{"formula": "(11-20) CdHg4Te5 surface", "sg": "R3m, #160", "case": "thickness t = 9.2 Å", "xc": "DFT (LDA)", "remark": "doubtful: it includes the strain energy of another functional's geometry", "surface energy per unit area [J/m²]": 0.26}
{"formula": "(100) SnSiO4 surface", "sg": "Pmn21, #31", "case": "thickness t = 4.5 Å", "xc": "rigid-ion Morse (force field)", "surface energy per unit area [J/m²]": 2.11}